{"formula": "LaNiNb2N4", "sg": "Cmcm", "xc": "r2SCAN meta-GGA", "nearest neighbours (Ni–N) [Å]": 1.92, "nearest neighbours (Nb–N) [Å]": 2.05, "nearest neighbours (La–N) [Å]": 2.40}